DFT results

| Crystal | Space group | System | experimental value | Theory | Remark | Result |
|---|---|---|---|---|---|---|
| BaSrRu2O6 | Imm2 | - | - | LDA | - | lattice constant a 5.508 Å; lattice constant b 7.783 Å; lattice constant c 5.548 Å; density 7.304 g/cm³; mean distance to the nearest neighbour 2.076 Å |
| ScBi2AlO6 | R3 | - | - | GW (G0W0@PBE) | - | calculated band gap 3.9 eV |
| Sb4S3SeTe2 | - | 2D sheet, uniaxially strained in-plane by +2.4%, normal to a shortest lattice vector | - | LDA | doubtful | ionization energy 5.4 eV |
| YScIn2N4 | R-3m | uniaxial ε_[11-20] = -4.5%, ε_⊥ = 0 | - | GGA-PBEsol | - | lowest optical phonon at the zone centre (negative if imaginary) 87.49 cm⁻¹; mean electronic relative permittivity 8.793; long-wavelength refractive index (mean over directions) 2.965 |
| TiTaAl6 | Cmmm | (001) in-plane biaxial strain of +3% | - | GGA-PBE | - | density of states within about 0.2 eV of the Fermi level 0.292 states/eV per atom |
| Ta3VB4 | Pm | - | - | GGA-PBEsol | - | density of states within about 0.2 eV of the Fermi level 0.236 states/eV per atom |
| BFO | R3m | in the unit cell of BiRuO3 | unstrained BiFeO3 (R3c): ordered moment 3.75 μB (for Fe) | GGA-PBE | - | largest spin moment on one atom 3.450 μB |
| w-boron arsenide | - | (0001)-plane biaxial strain: +2.4%, cell clamped out of plane | - | GGA-PBEsol | - | static dielectric constant 10 |
| Be2BiCl | P3m1 | - | - | LDA | - | volume 20 Å³ per atom |
| GeSiN2O | Cc | (001) in-plane biaxial strain of +3% | - | PET-OMAD-S (machine-learned potential) | - | energy relative to the unstrained cell 18.47 meV/atom; mean in-plane stress, positive in tension 7.681 GPa |
| Sc3LaO6 | R3 | - | - | MACE-MPA-0 (machine-learned potential) | - | volume 13 Å³ per atom |
| AgMgHBr2 | Pmmm | - | - | GGA-PBEsol | - | formation energy -0.6 eV per atom |